DFT results

- TiO2 (P42/nmc): DFT-PBEsol (remark: without LO-TO splitting) highest Γ-point phonon frequency 674 cm⁻¹; vs expt.: TiO2 (rutile, P42/mnm): highest zone-centre phonon = 826 cm⁻¹ (B2g, highest Raman-active mode)